First-principles data

1. hydrogen interstitial (H_i) in amorphous InGaZnO4, Δμ = 0 relative to ½H2, E_F = CBM, sample 1 with 168 atoms: HISS (remark: a learned potential made the glass; not checked against measurements) formation energy at the most stable site (charge +1) -0.87 eV, formation energy at the most stable site (charge -1, counting only the hydride at -1) 0.15 eV